Within r2SCAN meta-GGA, MoCrSi4 (P4/mmm, tetragonal) is found to have a volume of 12.5 Å3/atom.
KTlHfF6 (P-31c, trigonal) was studied in r²SCAN shifted to the HSE06 gap, where its refractive index extrapolated to infinite wavelength equals 1.52, its electronic part of the relative permittivity (ε_el) equals 2.32, its RI at 589 nm equals 1.54, its long-wavelength birefringence equals 0.009, its Δn(589 nm) equals 0.008 and its Abbe value equals 48.
Within r²SCAN+U, Li2NiNpO6 (P1) is found to have a m_e* of 3.90 m₀.
Within r2SCAN meta-GGA, CaMgGa6 (Pmm2, orthorhombic) is found to have a mean atoms-in-molecules (AIM) basin volume for Ca of 14.2 Å³, a mean atoms-in-molecules (AIM) basin volume for Mg of 8.9 Å³ and a mean atoms-in-molecules (AIM) basin volume for Ga of 22.5 Å³.